{"compound": "Ag2 Cu2 Pt3", "space_group": "I4mm", "method": "SevenNet-0 (machine-learned potential)", "polycrystalline shear modulus in the Voigt-Reuss-Hill approximation [GPa]": 46.33, "Young's modulus (Voigt–Reuss–Hill average) [GPa]": 126.5, "C11 [GPa]": 247.4, "C12 [GPa]": 103.8, "C13 [GPa]": 140.2, "C33 [GPa]": 164.6}
{"compound": "Al2 Co1 Ga1", "space_group": "Cmcm", "method": "MACE-MPA-0 (machine-learned potential)", "polycrystalline shear modulus in the Voigt-Reuss-Hill approximation [GPa]": 61.61, "Young's modulus (Voigt–Reuss–Hill average) [GPa]": 157.8, "Poisson's ratio (Hill)": 0.281, "polycrystalline longitudinal sound velocity [km/s]": 6.127, "transverse elastic wave velocity in the polycrystal [km/s]": 3.383, "elastic Debye temperature θ_D [K]": 464.8}
{"compound": "Ag1 In4 Y5", "space_group": "P4/mmm", "method": "PET-OMat-S (machine-learned potential)", "polycrystalline shear modulus in the Voigt-Reuss-Hill approximation [GPa]": 26.07, "Young's modulus (Voigt–Reuss–Hill average) [GPa]": 67.99, "C11 [GPa]": 79.25, "C12 [GPa]": 41.19, "C13 [GPa]": 51.92, "C33 [GPa]": 72.68}
{"compound": "LuSc5SiSe3S2", "space_group": "Cm", "method": "PET-OMat-S (machine-learned potential)", "polycrystalline shear modulus in the Voigt-Reuss-Hill approximation [GPa]": 45.92, "Young's modulus (Voigt–Reuss–Hill average) [GPa]": 115.9, "Poisson's ratio (Hill)": 0.262, "polycrystalline longitudinal sound velocity [km/s]": 5.325, "transverse elastic wave velocity in the polycrystal [km/s]": 3.025, "elastic Debye temperature θ_D [K]": 368.2}
{"compound": "O6 Ru1 Sr2 Zr1", "space_group": "Fm3̄m", "method": "MACE-MPA-0 (machine-learned potential)", "polycrystalline shear modulus in the Voigt-Reuss-Hill approximation [GPa]": 69.71, "Young's modulus (Voigt–Reuss–Hill average) [GPa]": 182.3, "C11 [GPa]": 292.7, "C12 [GPa]": 90.89, "C44 [GPa]": 54.22, "Poisson's ratio (Hill)": 0.308}
{"compound": "O8 Pb2 Sn3", "space_group": "C2/m", "system": "lattice fixed to that of Ca₂Sn₃O₈", "method": "r2SCAN", "polycrystalline shear modulus in the Voigt-Reuss-Hill approximation [GPa]": 27.27, "Young's modulus (Voigt–Reuss–Hill average) [GPa]": 77.54, "Poisson's ratio (Hill)": 0.422, "polycrystalline longitudinal sound velocity [km/s]": 4.949, "transverse elastic wave velocity in the polycrystal [km/s]": 1.821}
{"compound": "CoAgBi6", "space_group": "R-3", "system": "on the lattice of CoAgSn6", "method": "PET-OMat-S (machine-learned potential)", "polycrystalline shear modulus in the Voigt-Reuss-Hill approximation [GPa]": 11.05, "Young's modulus (Voigt–Reuss–Hill average) [GPa]": 31.92, "C11 [GPa]": 122.2, "C12 [GPa]": 99.05, "C13 [GPa]": 85.58, "C33 [GPa]": 101.6}
{"compound": "ordered Al₀.₅Ga₀.₅P₀.₂₅As₀.₇₅", "space_group": "F4̄3m", "method": "r2SCAN", "polycrystalline shear modulus in the Voigt-Reuss-Hill approximation [GPa]": 48.54, "Young's modulus (Voigt–Reuss–Hill average) [GPa]": 120.7, "C11 [GPa]": 123.2, "C12 [GPa]": 55.84, "C44 [GPa]": 62.00}
{"compound": "Br2 La2 Si1", "space_group": "P3̄m1", "method": "PET-OMAD-S+D3(BJ) (machine-learned potential)", "polycrystalline shear modulus in the Voigt-Reuss-Hill approximation [GPa]": 12.94, "Young's modulus (Voigt–Reuss–Hill average) [GPa]": 34.01, "C11 [GPa]": 48.77, "C12 [GPa]": 25.53, "C13 [GPa]": 24.26, "C33 [GPa]": 34.32}
{"compound": "As1 C2 Mn4 Si1", "space_group": "P6̄m2", "method": "LDA", "remark": "not the ground state; doubtful", "polycrystalline shear modulus in the Voigt-Reuss-Hill approximation [GPa]": 72.39, "Young's modulus (Voigt–Reuss–Hill average) [GPa]": 194.3, "C11 [GPa]": 278.8, "C12 [GPa]": 119.3, "C13 [GPa]": 186.1, "C33 [GPa]": 370.7}
{"compound": "Ni1 Ru1 Sc2", "space_group": "Fm3̄m", "method": "PET-OMat-S (machine-learned potential)", "polycrystalline shear modulus in the Voigt-Reuss-Hill approximation [GPa]": 51.41, "Young's modulus (Voigt–Reuss–Hill average) [GPa]": 135.4, "C11 [GPa]": 185.4, "C12 [GPa]": 91.74, "C44 [GPa]": 54.70, "Poisson's ratio (Hill)": 0.317}
{"compound": "Ba2 Ca4 O8 Ti1", "space_group": "I4/mmm", "method": "rigid-ion Morse (force field)", "polycrystalline shear modulus in the Voigt-Reuss-Hill approximation [GPa]": 39.42, "Young's modulus (Voigt–Reuss–Hill average) [GPa]": 101.3, "C11 [GPa]": 162.7, "C12 [GPa]": 52.16, "C13 [GPa]": 30.53, "C33 [GPa]": 155.7}